DFT results

Task: estimate the PBEsol on HSE06 geometries result for a vacancy of Al in alpha-Al2O3 in R-3c (charge 0, spin 3/2, about C3 symmetry, nucleus: Al with 6 O at 1.85 to 1.97 Å, 4.0 Å from the atom with the most spin, mean of 3 alike) (remark: the ground state is unsure; the isotropic part lacks core polarization).
Answer: isotropic component of the aluminum-27 hyperfine interaction 1.57 MHz and ²⁷Al dipolar hyperfine coupling b (A∥ = a_iso + 2b) 0.70 MHz

Q: What does r²SCAN give for an isolated 1.84 nm thick (110) slab of Al2Cu in I4/mcm, tetragonal (17-layer slab, Al-terminated on both sides, outermost Al–Al interlayer spacing 1.35 Å before relaxation, transport along [001] at 300 K) (remark: not checked against measurements)?
A: The Sharvin conductance per width GSh/W at a Fermi-level offset of -0.2 eV is 20.8 G₀/nm, the Sharvin conductance per width GSh/W at a Fermi-level offset of -0.1 eV is 20.3 G₀/nm, the Sharvin conductance per width GSh/W at a Fermi-level offset of +0.1 eV is 20.2 G₀/nm and the Sharvin conductance per width GSh/W at a Fermi-level offset of +0.2 eV is 19.6 G₀/nm.